DFT results

With r²SCAN+rVV10, we obtain for C₂₆H₃₂B₂N₂P₂ [P-1, #2] an electrons per atom (filled shells, C 2p) of 2.9, a band centre from the valence band top (filled shells, C 2p) of -4.21 eV, an electrons per atom (filled shells, H 1s) of 0.7, a band centre from the valence band top (filled shells, H 1s) of -4.50 eV, an electrons per atom (filled shells, B 2p) of 2.8 and a band centre from the valence band top (filled shells, B 2p) of -1.34 eV.
With r²SCAN, we obtain for ScWMo [Imma] a permittivity at 633 nm (ε1) of 0.67 and a permittivity at 633 nm (ε2) of 36.
With r²SCAN + SOC, we obtain for Al1 F6 Hg1 Rb1 [P312, #149] a valence spin splitting of 16 meV and a conduction spin splitting of 0.00 meV.
With r²SCAN, we obtain for Ba1 Ga3 Ir1 [Imma, #74] a permittivity at 633 nm (ε1) of 8.4 and a permittivity at 633 nm (ε2) of 21.
Calculations on Cu1 Fe2 Ir1 [Cmmm, #65] with r²SCAN yield a resistivity times mean free path along worst axis of 33.9 ×10⁻¹⁶ Ω m².
With HSE06, we obtain for CsRbSe3 [Cmc21] a calculated least direct gap of 1.79 eV and a calculated band gap with spin-orbit coupling of 1.69 eV.
Calculations on Ni1 Pt1 Sr1 [P6₃/mmc, #194] with r²SCAN yield a states at the Fermi level of 0.32 per eV per atom.
With r²SCAN, we obtain for Ba1 Sr2 Zn4 [Immm, #71] a nearest neighbours (Zn–Zn) of 2.66 Å, a nearest neighbours (Sr–Zn) of 3.29 Å and a nearest neighbours (Ba–Zn) of 3.51 Å.
With r²SCAN, we obtain for Ba2 Cu1 Hg1 O4 [P4/mmm, #123] a distance to the next valence band of its spin of 1.18 eV.
With r²SCAN, we obtain for Zr4RuZn3 [P4/mmm] a mean Bader charge (Zr) of 1.25 e, a mean Bader charge (Ru) of -1.71 e and a mean Bader charge (Zn) of -1.09 e.
With r²SCAN+rVV10, we obtain for Cs2 Sn1 Te3 [P-1, #2] a volume of 47 Å³/atom.
With r²SCAN, we obtain for Cr1 Ir1 Mn2 [P4/mmm, #123] a wavelength (dip in reflectance) of 480 nm and a reflectance (dip in reflectance) of 48 %.